Computed values

Within transition-state theory on optB88-vdW//r2SCAN+rVV10, the reaction C3H9Si* + H2 → C3H10Si + H* at a full inhibitor layer of (dimethylamino)trimethylsilane (bound by SiMe3(NMe2) + H* → SiC3H9* + C2H7N; 0.7 per nm²) on methyl-terminated amorphous SiO2 with residual OH (2.8 Si-CH3 and 1.4 OH per nm²), a model of SiOCH (in-plane cell area 1.45 nm², pressure of the gas 10 Pa) (remark: r2SCAN+rVV10 missed its lab check on layers' densities and losses; one patch of a glass that a learned potential made; the slab may have a lower form) is found to have a log10 of net reaction events per site per second at 150 °C, disregarding competing reactions of -28.1, a log10 of net reaction events per site per second at 250 °C, disregarding competing reactions of -22.2, a log10 of net reaction events per site per second at 350 °C, disregarding competing reactions of -18.2 and a log10 of net reaction events per site per second at 450 °C, disregarding competing reactions of -15.4.